According to r2SCAN, SiGe5N8 in I-4 (-1% biaxial strain in the (001) plane) (remark: doubtful) has an orientationally averaged effective hole mass (harmonic average) of 1.463 m₀.
According to r2SCAN, Sn₂ZnMgO₆ in R3, rhombohedral has an orientationally averaged effective hole mass (harmonic average) of 2.088 m₀, a Hill-averaged shear modulus G_H of 68.95 GPa, an E_Hill of 181.5 GPa, an elastic constant C11 of 308.7 GPa and an elastic constant C12 of 141.9 GPa.
At the PBE+U level, Ge₂N₂O in Imm2, orthorhombic shows an orientationally averaged effective hole mass (harmonic average) of 1.299 m₀.
According to LDA, antimony(III) iodide (SbI₃) in P6₃, hexagonal (-1.2% uniaxial strain along [11-20]) (remark: doubtful) has an orientationally averaged effective hole mass (harmonic average) of 0.997 m₀, a strain-induced change in total energy of 0.482 meV atom⁻¹ and a uniaxial stress (+ tensile, − compressive) of -0.363 GPa.
According to GLLB-SC, Al₃InSb₄ in Amm2, orthorhombic (+1% uniaxial strain along [001]) has an orientationally averaged effective hole mass (harmonic average) of 0.150 m₀.
At the mBJ level, Sc₂YN₃ in P3̄m1, trigonal shows an orientationally averaged effective hole mass (harmonic average) of 0.397 m₀.
According to PBEsol+D3(BJ), anhydrous calcium sulfate (CaSO₄) in F4̄3m, cubic (+1% uniaxial strain along [111]) (remark: doubtful) has an orientationally averaged effective hole mass (harmonic average) of 3.528 m₀.
At the WC level, ZnCdMgS₃ in P3m1, trigonal shows an orientationally averaged effective hole mass (harmonic average) of 0.446 m₀.
At the r2SCAN+D3(BJ) level, B₂NP in P6̄m2, hexagonal (at 1 GPa) shows an orientationally averaged effective hole mass (harmonic average) of 0.114 m₀.
According to PBE, Cd₄S₂SeTe in Pm, monoclinic has an orientationally averaged effective hole mass (harmonic average) of 0.195 m₀.
According to PBE+D3, Ge₃Si₃N₈ in R3, rhombohedral (remark: doubtful) has an orientationally averaged effective hole mass (harmonic average) of 1.492 m₀.
At the LDA level, MoW₃S₈ in Imm2, orthorhombic (+2.25% biaxial strain in the (010) plane, other dimensions held) shows an orientationally averaged effective hole mass (harmonic average) of 0.587 m₀.
At the PBEsol+D3(BJ)-ATM level, MoWS₂Se₂ in P6̄m2, hexagonal shows an orientationally averaged effective hole mass (harmonic average) of 0.699 m₀, a Hill-averaged shear modulus G_H of 56.27 GPa, an E_Hill of 134.2 GPa, an elastic constant C11 of 239.2 GPa and an elastic constant C12 of 49.78 GPa.
At the r2SCAN level, titanium orthosilicate (TiSiO₄) in P2, monoclinic (-3.6% uniaxial strain along [010], other dimensions held) (remark: doubtful) shows an orientationally averaged effective hole mass (harmonic average) of 2.288 m₀.
According to LDA, hexagonal boron nitride (at 3 GPa) (remark: doubtful) has an orientationally averaged effective hole mass (harmonic average) of 0.838 m₀.
At the vdW-DF level, Sn₃SiS₄Se₄ in P3̄m1, trigonal (remark: doubtful: the gap is so narrow that the bands may be inverted) shows an orientationally averaged effective hole mass (harmonic average) of 0.588 m₀.
At the WC level, a sheet of ZrSSe shows an orientationally averaged effective hole mass (harmonic average) of 0.193 m₀.
At the PBEsol level, Li₄PCl in R3̄m, rhombohedral (remark: doubtful) shows an orientationally averaged effective hole mass (harmonic average) of 0.464 m₀.
According to r2SCAN, Hf₃CaSr₂O₉ in P4/mmm, tetragonal (at 4.5 GPa) (remark: doubtful) has an orientationally averaged effective hole mass (harmonic average) of 1.242 m₀.
At the PBEsol level, CaB₂PtO₆ in R3̄, rhombohedral shows an orientationally averaged effective hole mass (harmonic average) of 2.302 m₀.
According to revTPSS, Ba2PbTiO6 in Pmm2 (-3.6% uniaxial strain along [100]) (remark: doubtful) has an orientationally averaged effective hole mass (harmonic average) of 2.187 m₀.
At the GLLB-SC level, alpha-quartz-type carbon dioxide (at 5 GPa) (remark: doubtful) shows an orientationally averaged effective hole mass (harmonic average) of 2.042 m₀.
At the PBEsol level, AlB₂P₂Sb in P3m1, trigonal (remark: doubtful: the gap is so narrow that the bands may be inverted) shows an orientationally averaged effective hole mass (harmonic average) of 0.284 m₀.
According to r2SCAN, marcasite-type osmium diantimonide (-1% uniaxial strain along [100]) has an orientationally averaged effective hole mass (harmonic average) of 0.432 m₀, a strain-induced change in total energy of 1.519 meV atom⁻¹ and a uniaxial stress (+ tensile, − compressive) of -2.232 GPa.
At the PBE level, tantalum(V) oxide (Ta₂O₅) in Cmmm, orthorhombic (-3% biaxial strain in the (001) plane) (remark: doubtful) shows an orientationally averaged effective hole mass (harmonic average) of 2.181 m₀.
At the r2SCAN level, AlLu₂ScO₆ in R3, rhombohedral (remark: doubtful) shows an orientationally averaged effective hole mass (harmonic average) of 3.073 m₀.
At the revPBE level, SnSi3O8 in P3 (on the lattice of GeSi3O8) shows an orientationally averaged effective hole mass (harmonic average) of 2.327 m₀.
At the PBEsol level, Sn₂ScAuO₆ in Pmm2, orthorhombic (remark: doubtful) shows an orientationally averaged effective hole mass (harmonic average) of 2.124 m₀.
According to PBEsol, TiSi₃O₈ in P3m1, trigonal has an orientationally averaged effective hole mass (harmonic average) of 1.473 m₀.
At the PBEsol+D3(BJ) level, CsBa2PBr2 in P-6m2 (remark: doubtful) shows an orientationally averaged effective hole mass (harmonic average) of 2.844 m₀.
According to LDA, BAlN₂ in P4̄m2, tetragonal (-1.5% biaxial strain in the (001) plane, other dimensions held) (remark: doubtful) has an orientationally averaged effective hole mass (harmonic average) of 0.758 m₀.
At the PBEsol level, K5AuAs2 in P63/mmc (+1.6% biaxial strain in the (10-10) plane) (remark: doubtful: the gap is so narrow that the bands may be inverted) shows an orientationally averaged effective hole mass (harmonic average) of 2.287 m₀.